Computed values

* YNbN2O (Pmc21): LAK volume per atom 13.4 A^3/atom
* infinite-layer SrCuO2 (P4/mmm): r2SCAN+D4 average DOS within approximately ±0.4 eV of the Fermi level 0.185 states/eV per atom
* AlSiO3, (10-10)-oriented film, thickness: approx. 8 Å, indexing: ordered cell, substitution: Te for outermost O: optB88-vdW EA 2.97 eV
* dititanium carbide (No. 164): HSE average DOS within approximately ±0.4 eV of the Fermi level 0.518 states/eV per atom
* Ga6Al2N5P3 (Pm), neutral Ga vacancy (site 2 of 6), 32-atom cell: r²SCAN (remark: doubtful: the moment doesn't fit the electron count, so bands are partly filled on this k-mesh) computed widest gap in the density of states around E_F 0.606 eV, computed occupied-unoccupied gap 0.000 eV
* CoAuSn2 (No. 164), substitutional Ni on the Co site, site fraction 1/9: GGA-PBEsol average DOS within approximately ±0.4 eV of the Fermi level 0.577 states/eV per atom
* Ga7P3As2Sb2 (Cm): HISS computed widest gap in the density of states around E_F 0.443 eV, computed occupied-unoccupied gap 0.443 eV
* copper germanide (No. 139), (100) slab, 3.7 Å thick layer: HSE (remark: doubtful: it includes the strain energy of another functional's geometry) surface energy γ 1.12 J/m2
* CaCo2Si2 (No. 139), (100) slab, 11.5 Å thick layer: PET-OMat-S (machine-learned potential) surface energy γ 1.71 J/m2
* ordered MnSi1.5Ge0.5 (No. 38): DFT-LDA E_mix (ref. MnSi2 and MnGe2, both I4/mmm) 28.02 meV atom⁻¹
* tin carbide (No. 166): GGA-PBEsol E_form 0.79 eV per atom
* ordered NbAs0.25P0.75 (No. 7), neutral As vacancy, 32-atom supercell, referenced to the pure elements: r²SCAN E_f 3.85 eV
* Zn2PN3 (No. 36), substitutional As on the P site, site fraction 1/6: HSE substitutional energy 2.80 eV
* MgHf2Ni9 (No. 123): GGA-PBEsol a-axis length 3.662 angstrom, c 10.89 angstrom
* BaPbI (No. 166), 2D slab, layer count 2: HSE03 (remark: doubtful) work function Φ 4.58 eV
* Mg3BN3 (P63/mmc), Fe substituting for Mg (4-fold site), 1 in 18: r²SCAN computed widest gap in the density of states around E_F 1.690 eV, computed occupied-unoccupied gap 0.000 eV
* Ta3MoS7Se (No. 160), neutral S vacancy (site 4 of 7), 36-atom simulation cell: rev-vdW-DF2 average DOS within approximately ±0.4 eV of the Fermi level 0.472 states/eV per atom
* LaNiO3 (No. 167), substitutional vanadium on the Ni site, site fraction 1/8: HSE (remark: doubtful) total magnetic moment per cell 3 μB, highest spin magnetic moment among all atomic sites 1.647 μB
* BaCaPt2Ga2 (No. 164): r²SCAN a-axis length 4.395 angstrom, c 8.425 angstrom, ρ 8.332 g/cm³, mean distance to the closest neighbouring atom 2.793 angstrom, shortest nearest-neighbor distance 2.537 angstrom
* titanium orthosilicate (No. 109): LDA+U directionally averaged hole effective mass (harmonic mean) 1.490 m₀
* Ir3Rh (No. 221): HSE03 average DOS within approximately ±0.2 eV of the Fermi level 0.873 states/eV per atom
* YCu4Zn2 (I4/mmm), (100) surface, 12.7 Å film: HISS work function Φ 4.04 eV
* Na2Al2SSe3 (C2), neutral Se vacancy (site 2 of 2), 48-atom cell: MN15 computed widest gap in the density of states around E_F 4.539 eV, computed occupied-unoccupied gap 4.539 eV
* Au3CuIn2Sn6 (No. 164): GGA-PBEsol E_form -0.09 eV per atom